Computed values

C14H8Te2 (P21/c); rVV10 (remark: without LO-TO splitting); ω_max(Γ): 3112 cm^-1
C2Br3N (Cmc21), at 3 GPa; rVV10; harmonic mean of the directional hole effective masses: 1.071 m_0
Pd3CoPtNi5 (Pm, no. 6); BEEF-vdW; average DOS within approximately ±0.2 eV of the Fermi level: 1.367 states/eV per atom; electron spin polarization in an energy window around E_F: -70.39 %; largest atomic spin magnetic moment: 1.883 μ_B
HfSnO4 (P-4m2, no. 115), under 6 GPa; PBEsol; calculated band gap: 1.98 eV